Simulation summary

| Compound | Space group | System | Method | Remark | Result | observed |
|---|---|---|---|---|---|---|
| Pb3C2Ge | P3m1 | (11-20) surface, 8.0 Å film | PET-MAD-S 1.6 (machine-learned potential) | - | surface energy per unit area 0.66 J/m² | - |
| ordered Cd₀.₇₅Zn₀.₂₅Se | P3m1, no. 156 | - | HSE06 | - | calculated widest DOS gap near the Fermi level E_F 1.711 eV; calculated gap between the highest occupied and lowest unoccupied levels 1.711 eV | - |
| InGaSe2 | P-3m1 | - | PET-OMat-S+D3(BJ) (machine-learned potential) | - | formation energy per atom -0.50 eV/atom | - |
| In₅GaP₆ (101̄0) | P31m, no. 157 | 12.5 Å thick film | HSE06@PBE | - | calculated band-gap energy 1.80 eV | - |
| K₃NaCu₄Mo₄N₈ | I4̄m2, no. 119 | - | PBE | - | calculated band-gap energy 0.00 eV | - |
| TaNb2N3 | P-62m | - | r²SCAN+rVV10 | - | density of states N(E) averaged over approximately E_F ± 0.4 eV 0.172 states/eV per atom | - |
| RuNiAl₃ | I4mm, no. 107 | - | PET-OMat-S (machine-learned potential) | - | bulk elastic modulus 158 GPa | - |
| Ta₂MoO₈ | - | 2D sheet | r²SCAN | doubtful | hole conductivity effective mass (directional harmonic mean) 5.063 m_e | - |
| Hf₈C₅ | R3̄m, no. 166 | - | WC | - | density of states N(E) averaged over approximately E_F ± 0.4 eV 0.412 states/eV per atom | - |
| ordered MoAs₁.₅P₀.₅ | Cm, no. 8 | - | optB88-vdW | doubtful: it includes the strain energy of another functional's geometry | formation energy per atom -0.25 eV/atom | - |
| ordered In₀.₅Ga₀.₅S | P6₃mc, no. 186 | Co-on-In substitution, on 1 of 8 sublattice sites | LDA | doubtful: it includes the strain energy of another functional's geometry | substitution energy 2.04 eV | - |
| NaMnP (100) | P4/nmm, no. 129 | 7.4 Å thick film | PBEsol | - | WF 3.30 eV | - |
| ordered Ta₀.₅Nb₀.₅Cl₄ | C2, no. 5 | - | LDA | doubtful | hole conductivity effective mass (directional harmonic mean) 8.551 m_e | - |
| TaNbAsP (010) | Imm2, no. 44 | 5.1 Å thick film | rev-vdW-DF2 | doubtful: it includes the strain energy of another functional's geometry | surface energy per unit area 2.81 J/m² | - |
| Zn₃SSeTe | P3m1, no. 156 | - | PBEsol | - | unit cell dimension a 4.028 Å; unit cell dimension c 9.870 Å | - |
| InGa₅N₆ | P3m1, no. 156 | O-on-N substitution (site 1 of 6), on 1 of 18 sublattice sites | PBE | doubtful | substitution energy -1.53 eV | - |
| FeS | - | Au-on-Fe substitution in a sheet, dopant: Au, 5.56% | LDA | - | WF 4.96 eV | - |
| AlBN₂ | P3m1, no. 156 | - | PET-OMAD-S+D3(BJ) (machine-learned potential) | - | volume 8.1 A^3/atom | - |
| GaS | - | 2D sheet | PBE+D3(BJ) | - | VBM depth below vacuum 6.00 eV | - |
| ordered Hf₀.₅Ti₀.₅O₂ (100) | I4̄m2, no. 119 | 3.9 Å thick film | PET-OMat-S (machine-learned potential) | - | surface energy per unit area 0.64 J/m² | - |
| Mg₄SnSiO₈ | F4̄3m, no. 216 | neutral O interstitial, 28-atom host supercell | PBE | - | calculated widest DOS gap near the Fermi level E_F 2.540 eV; calculated gap between the highest occupied and lowest unoccupied levels 2.540 eV | - |
| RbBiTe₂ | P6₃/mmc, no. 194 | neutral Rb interstitial, 32-atom supercell, referenced to the pure elements | PBEsol | doubtful | formation energy 0.62 eV | - |
| KCaCO3F | P-6m2 | (11-20) surface, 12.9 Å film | MACE-MPA-0 (machine-learned potential) | - | surface energy per unit area 0.45 J/m² | - |
| Zn₂GeSiN₄ | Pc, no. 7 | - | PET-OMat-S (machine-learned potential) | - | formation energy per atom -0.54 eV/atom | - |
| Nb2AsPO10 | P-4m2 | - | MACE-MPA-0 (machine-learned potential) | - | G_H 46.10 GPa; Hill-averaged Young's modulus 117.6 GPa; maximum zone-centre vibrational frequency of the computational cell 1025 cm⁻¹ | - |
| B₄N₃P (010) | Cm, no. 8 | 6.8 Å thick film | HSE06@PBE | - | calculated minimum direct energy gap 3.705 eV | - |
| CuAl2-type AgIn₂ (101) | - | 4.5 Å thick film | PET-MAD-S 1.6 (machine-learned potential) | - | surface energy per unit area 0.61 J/m² | - |
| Fe₂CoNiB₂ | Cm, no. 8 | - | PBEsol | - | mass per unit volume 8.081 g/cc; average nearest-neighbor distance 2.094 Å; unit cell dimension a 7.039 Å; cell parameter along the b axis 4.157 Å; unit cell dimension c 4.979 Å; angle β between the conventional lattice vectors a and c 135.0 ° | - |
| FePd | P63/mmc | (10-10) surface, 7.0 Å film | r²SCAN+rVV10 | - | net magnetic moment μ 1.69 μ_B/atom | - |
| TaC | F-43m | - | LDA | - | density of states N(E) averaged over approximately E_F ± 0.4 eV 0.370 states/eV per atom; G_H 79.96 GPa; Hill-averaged Young's modulus 217.0 GPa; stiffness matrix element C11 349.5 GPa; stiffness matrix element C12 203.8 GPa; stiffness matrix element C44 85.12 GPa | TaC (Fm-3m): shear modulus 221 GPa; TaC (face-centered cubic, Fm-3m): Young's modulus 537 GPa |
| OsSnS | Pmn21 | (100) surface, 7.6 Å film | PBE | - | EA 4.26 eV | - |
| ZrO2 | P42/nmc | Nb substituting for Zr, 1 in 8 | PBEsol | - | unit cell dimension a 3.583 Å; unit cell dimension c 5.142 Å; ⟨d⟩ from the doped site to its 4 NNs 1.999 Å; relative variation of the volume per atom -0.847 % | - |